Calculated properties

crystal, case, method, remark, result
gaseous Co(CO)2(py), name: dicarbonyl(pyridine)cobalt, ωB97M-V//ωB97X-D3(BJ), not checked against measurements; a ground state's spin is unsure; spin-contaminated, adiabatic electron affinity (AEA) 0.62 eV
gaseous WF4(OH), name: tetrafluoro(hydroxo)tungsten, CCSD(T)//ωB97X-D3(BJ), not checked against measurements; a ground state's spin is unsure, adiabatic electron affinity (AEA) 1.95 eV; vertical detachment energy of the anion 2.62 eV
gaseous W(NH2), name: amidotungsten, r²SCAN-D4//ωB97X-D3(BJ), "not checked against measurements; a ground state's spin is unsure; this method's vertical and adiabatic electronic energies are in an impossible order, so at least one is poor", adiabatic electron affinity (AEA) 0.69 eV
gaseous Cu(allyl), name: (allyl)copper, B2GP-PLYP-D3(BJ)//ωB97X-D3(BJ), not checked against measurements, adiabatic electron affinity (AEA) 0.58 eV; vertical detachment energy of the anion 0.63 eV